First-principles data

Task: estimate the HSE06 result for interstitial Au in BN in F-43m (in the lowest form on its migration path) (remark: not checked against measurements).
Answer: V_rel (q = -1, EF = VBM) 26.5 Å³ and relaxation volume (charge state -1, electron reservoir at the CBM) 25.9 Å³

Task: estimate the HISS result for the complex formed by a Sb substitutional and C in an interstitial position in diamond cubic silicon (μ_tot(q = +1) = 0 μB, μ_tot(q = 0) = 1 μB) (remark: such values missed their lab check).
Answer: E(q = +1, Req of q = 0) − E(q = +1, Req of q = +1) 0.20 eV, Huang–Rhys factor in charge state +1, starting from the geometry of charge state 0 8.8, effective phonon energy ħΩ in charge state +1, along the +1/0 configuration coordinate 23 meV, E(q = 0, Req of q = +1) − E(q = 0, Req of q = 0) 0.11 eV, Huang–Rhys factor in charge state 0, starting from the geometry of charge state +1 5.2 and effective phonon energy ħΩ in charge state 0, along the +1/0 configuration coordinate 22 meV

Task: estimate the r2SCAN result for an O atom (bonded to 1 In, 1 Ga and 1 Zn; to 1 In, 1 Ga and 2 Zn without the defect; 3.56 Å from the defect) at an O vacancy (charge +2; the missing O was bonded to 1 Ga and 3 Zn; nearest metals Zn at 2.1 Å, Zn at 2.3 Å, Ga at 2.9 Å, Zn at 2.9 Å and Zn at 3.4 Å) in amorphous phase of In-Ga-Zn-O with 1:1:2 cation stoichiometry (remark: such values missed their lab check; a learned potential made the glass).
Answer: ¹⁷O quadrupole coupling constant (C_Q) 6.17 MHz and quadrupolar asymmetry parameter ηQ 0.29

Task: estimate the transition-state theory on PBE0-D3(BJ) result for the gas-phase reaction GaMe2(iPr) → GaHMe2 + propene (remark: not checked against measurements).
Answer: decadic logarithm of k∞ in s⁻¹ at a temperature of 300 °C -0.4 and decadic logarithm of k∞ in s⁻¹ at a temperature of 400 °C 1.6

Q: What does r2SCAN ΔSCF on r2SCAN+rVV10 geometries give for a C atom (in C4H10N; bonded to 2 H, N and C; one of 2 alike) of the adsorbed product of the step SiH2(NEt2)2 → SiH2(NEt2)* + NEt2* on bare TiN(100) surface (at a coverage of 0.86/nm²) (remark: its lab check passed, but had no case like this; the program warned about the relaxation's electronic state; the product may have lower forms; the hole is probably overscreened in this small cell)?
A: The EB(C 1s) (EF = 0, calibrated to one experimental line) is 286.33 eV.

Task: estimate the r2SCAN+rVV10 result for an N atom (in ClH3NSi; bonded to 2 H and Si; accepting an H bond from O, donating an H bond to O) of the adsorbed product of the step O-SiHCl2* + NH3 → O-SiHCl(NH2)* + HCl (earlier: SiHCl3 binds at O-H and loses Cl as HCl) on OH-terminated α-cristobalite SiO2(101) bearing 4.9 single Si–OH groups per square nanometer (at a coverage of 0.61/nm²) (remark: the product may have lower forms).
Answer: minimum bond distance r_min(N–H) 1.01 Å, maximum N–H bond length 1.02 Å, length of the N–Si bond 1.72 Å, H···A contact length of the accepted hydrogen bond (D = O) 1.83 Å, H···O distance as donor D in D–H···O 2.20 Å and vertical offset Δz from the highest non-H atom of the pre-adsorption surface 1.4 Å

Task: estimate the r2SCAN + T-matrix and Boltzmann transport result for a Bi-for-Mg substitution in cubic magnesium oxide in #225 (+3 charge state, 1 × 10²⁰ defects per cm³, excluding phonon scattering by free carriers) (remark: this method missed its lab check on dopants that give free carriers; the defect's scattering is probably a little low).
Answer: mean phonon-defect scattering rate τ⁻¹ at a frequency of 2 THz 8.2 ns⁻¹, mean phonon-defect scattering rate τ⁻¹ at a frequency of 3 THz 120 ns⁻¹, mean phonon-defect scattering rate τ⁻¹ at a frequency of 4 THz 490 ns⁻¹, mean phonon-defect scattering rate τ⁻¹ at a frequency of 6 THz 120 ns⁻¹, mean phonon-defect scattering rate τ⁻¹ at a frequency of 8 THz 150 ns⁻¹ and mean phonon-defect scattering rate τ⁻¹ at a frequency of 12 THz 240 ns⁻¹

Task: estimate the r2SCAN-D4/SMD//B3LYP-D4 result for the aqueous-phase Si–O bond cleavage of Si(NH2)3–OSiH3 (silicon oxynitride cluster) by HF alongside H3PO4 (explicit solvation by 3 extra waters, 1 molar etchant in preassociated form, associative channel) (remark: this method missed its lab check; in ωB97M-V/SMD it lies below a neighboring minimum, so is no barrier from that side).
Answer: TS3 free energy referenced to the free reactants (H transfer, 25 °C) -75.5 kJ mol⁻¹

Q: What does r2SCAN give for an Mo atom inserted into amorphous SrTiO3 (charge state q = 0, lowest-energy site per supercell, averaged over supercells) (remark: a learned potential made the glass)?
A: The q_Bader(Mo) is 1.12 e and the net spin moment is 0.0 μB.

Task: estimate the LC-ωPBE-D3(BJ)/SMD//B3LYP-D4 result for Zr–N bond breaking by OH⁻(aq) in the ZrF3-NHZr(OH)3 cluster model of an oxidized Zr nitride surface (explicit solvation by 3 extra waters, 1 molar etchant, hydrolytic mechanism) (remark: this method missed its lab check; the change with temperature is unreliable; the metal has fewer neighbors than in many solids, so may react far more easily than its film; the metal may hold too few waters; ωB97M-V's barriers on metals are below measured ones; forms with a further bridge, which can be much lower, were left out).
Answer: common logarithm of the transition-state theory (TST) rate per bond per second in 1 molar etchant at 80 °C 0.1

Task: estimate the HSE06 result for Pb on Si's site in β-Si3N4 in P63/m (neutral) (remark: its small supercell probably lowers the symmetry).
Answer: on-site IFC of Pb (softest axis) 24.4 eV/Å², on-site force constant of Pb along the intermediate principal axis 28.8 eV/Å² and on-site spring constant k_max of lead in the direction of greatest stiffness 34.5 eV/Å²

Task: estimate the HSE06 result for Hf on Al's site next to Y on Al's site in wurtzite AlN in P63mc (charge -1, spin 1, about Cs symmetry, nucleus: N with 2 Al at 1.80 Å, 1 Hf at 2.12 Å and 1 Y at 2.20 Å, 2.12 Å from the atom with the most spin).
Answer: ¹⁴N A-tensor eigenvalue of smallest magnitude 0.19 MHz, ¹⁴N HFC principal value Aii (second largest in magnitude) 0.45 MHz, principal ¹⁴N hyperfine coupling constant of largest magnitude -2.61 MHz and core spin-polarisation contribution to the ¹⁴N Fermi contact term -0.95 MHz

Q: What does r2SCAN give for Cl_O in amorphous In-Ga oxide (In:Ga = 1:5) (at the oxygen site whose three bonds to gallium measured 1.83, 1.95 and 1.95 Å before defect formation) (remark: a learned potential made the glass; not checked against measurements; one site in one model; includes a lasting rearrangement of the glass)?
A: The Fermi level, counted upwards from the conduction band minimum, at which the ion takes two electrons and parts into a neutral O vacancy and a distant ion (charge +1) is 1.24 eV.

Task: estimate the PBEsol ΔSCF on r2SCAN+rVV10 geometries result for an N atom (bonded to 2 C and Si, and to Ga of the surface) of intact adsorbed SiH3(NiPr2) on bare GaN(10-10) surface (at a coverage of 1.01/nm²) (remark: its lab check passed, but had no case like this; at best metastable, as a reacted form is lower).
Answer: BE(N 1s) relative to E_vac of the surface prior to adsorption (single-line experimental calibration) 404.67 eV and N 1s chemical shift referenced to the substrate's own N 1s line 2.59 eV

Task: estimate the r2SCAN+rVV10 result for calcium and tin co-doped zinc blende AlN, 12.5 at.% Ca and 12.5 at.% Sn on the cation sublattice (no applied stress, one SQS realization with cell contents Al36Ca6Sn6N48).
Answer: effective coordination number of nitrogen 3.6 and average length of bonds to N 1.931 Å

Task: estimate the LDA on PBEsol geometries result for Ta54Al36N10 in the amorphous state (melt-quench model) (remark: a learned potential made the glass).
Answer: electronic density of states at the Fermi energy 0.53 states/(eV atom)